DFT results

trigonal KLa5Zn2Ge2O6 (space group P-3m1) by r²SCAN → density 5.88 g/cm³, cohesive energy 5.41 eV/atom, states at Fermi level 0.215 per eV per atom
hexagonal La2O3 by r²SCAN → density 6.58 g/cm³, cohesive energy 6.96 eV/atom; vs experiment: density = 6.58 g/cm³, cohesive energy = 7.052 eV per atom (heats of formation)
cubic Ba8Hf3Sb4O24 (space group Pm-3m) by r²SCAN → density 7.35 g/cm³, energy above competing phases 6 meV/atom, cohesive energy 5.78 eV/atom
hexagonal MoOsC (space group P63mc) by r²SCAN → density 14.11 g/cm³, energy above competing phases 191 meV/atom, cohesive energy 7.04 eV/atom, states at Fermi level 0.26 per eV per atom
tetragonal Ca5Ga19Si (space group I4) by r²SCAN → density 5.21 g/cm³, energy above competing phases 17 meV/atom, cohesive energy 3.16 eV/atom, states at Fermi level 0.21 per eV per atom
rhombohedral RuCu (space group R-3m) by r²SCAN → density 10.68 g/cm³, energy above competing phases 145 meV/atom, cohesive energy 4.95 eV/atom, states at Fermi level 0.78 per eV per atom
rhombohedral NdCdAsO (space group R-3m) by r²SCAN → density 6.98 g/cm³, energy above competing phases 25 meV/atom
trigonal Pt5Ag4B (space group P31m) by r²SCAN → density 15.45 g/cm³, energy above competing phases 47 meV/atom, cohesive energy 4.72 eV/atom, states at Fermi level 0.33 per eV per atom
monoclinic UO2(SeO4) (space group P21/c) by r2SCAN+D4 → density 5.65 g/cm³, energy above competing phases -11 meV/atom
orthorhombic GdSAt (space group Pmmn) by r2SCAN+rVV10 → density 6.07 g/cm³, energy above competing phases 24 meV/atom
cubic antiperovskite Ni3CuN by r²SCAN → density 8.31 g/cm³, energy above competing phases -13 meV/atom, cohesive energy 4.53 eV/atom, states at Fermi level 0.64 per eV per atom
TaMoTe2S2 (space group P-3m1) by r2SCAN+rVV10 → density 7.35 g/cm³, energy above competing phases 42 meV/atom, cohesive energy 4.95 eV/atom, states at Fermi level 0.48 per eV per atom